Computed values

Formula & System & Theory & Remark & C_Q(¹⁷O) [MHz] \\
\hline
a-InGaZnO$_{4}$ obtained at a quenching rate of 3 K ps⁻¹ & O atom (bonded to 3 Ga at 1.83 to 1.84 Å), sample 4, generated by quenching, no defect introduced & LAK on r²SCAN geometries & such values missed their lab check; a learned potential made the glass & 4.79 \\